crystal & symmetry & case & method & E$_{surf}$ [J m-2] \\
\hline
Bi$_3$InSn$_2$Se$_8$(20$\bar{1}$) surface & C2/m & top layer a half-occupied layer of Bi, then Sn & r2SCAN+rVV10 & 0.4 \\
Sr$_2$Pd$_3$Ge(01$\bar{1}$2) surface & R$\bar{3}$m & top layer a half-occupied layer of PdGe, then Sr & DFT-r2SCAN & 0.7 \\
TlLuSe$_2$(10$\bar{1}$4) surface & R$\bar{3}$m & top layer Se, then TlLu & r2SCAN+rVV10 & 0.5 \\
Ba$_3$Y$_4$O$_9$(10$\bar{1}$1) surface & R32 & top layer O, then O and Ba & DFT-r2SCAN & 1.3 \\
Ti$_5$RhSb$_2$(110) surface & I4/mcm & top layer a half-occupied layer of Ti$_2$Sb$_2$, then 2 Ti & DFT-r2SCAN & 1.3 \\
MgB & R-3m & (01-12) surface, ending in Mg over B & DFT-r2SCAN & 1.6 \\
delafossite PdCrO$_2$(10$\bar{1}$1) surface & - & top layer a half-occupied layer of Pd, then O & DFT-r2SCAN & 2.0 \\
ZnHfN2 & P3m1 & (11-20) surface, ending in ZnHfN2 over ZnHfN2 & DFT-r2SCAN & 1.7 \\
LaPdAl$_4$(100) surface & Cmcm & top layer LaPdAl$_4$, then LaPdAl$_4$ & DFT-r2SCAN & 1.2 \\
GdRh$_3$B$_2$(11$\bar{2}$1) surface & P6/mmm & top layer a half-occupied layer of Rh, then GdRh$_2$B$_2$ & DFT-r2SCAN & 1.9 \\
ordered MgSe$_{0.75}$S$_{0.25}$(010) surface & Pmn2$_1$ & top layer Mg$_2$Se$_2$, then Mg$_2$SeS & r2SCAN+rVV10 & 0.6 \\
Cr$_3$GaC(111) surface & Pm$\bar{3}$m & top layer a half-occupied layer of C, then Cr$_3$Ga & DFT-r2SCAN & 2.2 \\